Computed values

| compound | space group | system | functional | remark | E$_{vac}$ − E$_{CBM}$ [eV] |
|---|---|---|---|---|---|
| Pb2SeTe | Pmmn | (100) surface, 17.7 Å film | r²SCAN | - | 3.9 |
| Cs$_{2}$TeCl$_{4}$Br$_{2}$ (1 0 0) | I4/mmm, No. 139 | 11.3 Å thick film | v2-sregTM | - | 3.7 |
| SnTaNbO$_{6}$ (0 1 0) | Cm, No. 8 | 3.8 Å thick film | LDA | - | 3.9 |
| ordered Sn$_{0.5}$Ge$_{0.5}$ (10$\bar{1}$0) | P6$_{3}$mc, No. 186 | H-terminated 15.0 Å slab | vdW-DF3-opt1 | - | 4.5 |
| cadmium oxide (CdO) | P6$_{3}$/m, No. 176 | (0001) slab, 7.4 Å thick film | LDA | - | 5.2 |
| SrPSe$_{3}$ (1 1 0) | P2$_{1}$/c, No. 14 | 9.2 Å thick film | HSE12 | - | 4.9 |
| La$_{2}$WN$_{4}$ (0 1 0) | Fddd, No. 70 | 13.3 Å thick film | r²SCAN | - | 2.8 |
| ordered In$_{0.5}$Al$_{0.5}$As (11$\bar{2}$0) | P3m1, No. 156 | 16.6 Å thick film | HSE06 | - | 3.7 |
| cesium silver iron chloride double perovskite (1 1 0) | - | 7.1 Å thick film | HSE06 | not the ground state | 4.7 |
| Ga$_{2}$Al$_{3}$As$_{2}$Sb$_{3}$ (11$\bar{2}$0) | R3m, No. 160 | 6.3 Å thick film | TASK | - | 4.5 |
| In$_{3}$Al$_{2}$N$_{2}$P$_{3}$ (11$\bar{2}$0) | R3m, No. 160 | 5.7 Å thick film | PBEsol | - | 4.6 |
| Mg$_{3}$Zn$_{3}$S$_{5}$Se (0 1 0) | Cm, No. 8 | 17.7 Å thick film | mTASK | - | 1.6 |
| BaGeP$_{2}$ (1 1 0) | I$\bar{4}$2d, No. 122 | 20.3 Å thick film | r²SCAN+SOC | - | 2.9 |
| Cu$_{2}$HgSnS$_{4}$ (1 1 0) | Pmn2$_{1}$, No. 31 | 10.1 Å thick film | sX-LDA | - | 4.5 |
| LiTlZnSe2 | C2/m | (010) surface, 8.3 Å film | r²SCAN | - | 2.8 |
| Rb2LiRhBr6 | P-3m1 | (10-10) surface, 6.3 Å film | r²SCAN+rVV10 | - | 3.8 |